low-density a-InGaZnO₄ model with ρ = 4.75 g·cm⁻³, Zn atom (bonded to 3 O at 1.84 to 1.91 Å), defect-free, quenched sample 3 / LAK on r²SCAN geometries (remark: such values missed their lab check; a learned potential made the glass) / electric quadrupole interaction constant C_Q(⁶⁷Zn) 52.5 MHz